HSE06 gives Mo on Si's site in HfSiO4 (I41/amd) a Mo–O nearest-neighbour bond length for charge +2 of 1.73 Å, an off-centre displacement of the Mo atom at charge +2 of 0.00 Å, a Mo–O nearest-neighbour bond length for charge +1 of 1.78 Å, an off-centre displacement of the Mo atom at charge +1 of 0.00 Å, a Mo–O nearest-neighbour bond length for charge 0 of 1.84 Å and an off-centre displacement of the Mo atom at charge 0 of 0.00 Å.

DD-RSH-CAM gives the Mo interstitial in LiNbO3-type LiTaO3 a Mo–O nearest-neighbour bond length for charge 0 of 2.15 Å.

HSE06 gives Mo incorporated on the Ti sublattice in Pb2ZrTiO6 (R3m, #160) a Mo–O nearest-neighbour bond length for charge -1 of 2.08 Å, an off-centre displacement of the Mo atom at charge -1 of 0.13 Å, a Mo–O nearest-neighbour bond length for charge -2 of 2.06 Å and an off-centre displacement of the Mo atom at charge -2 of 0.12 Å.